Calculated properties

Within PET-OMat-S (machine-learned potential), SnGe3C4 in Pm is found to have an energy relative to the composition-weighted average of GeC and SnC in their R3̄m forms of 54.21 meV atom⁻¹.
Sn3GeC4 in Pm was studied in PET-OMat-S (machine-learned potential), where its energy relative to the composition-weighted average of GeC and SnC in their R3̄m forms equals 48.31 meV atom⁻¹.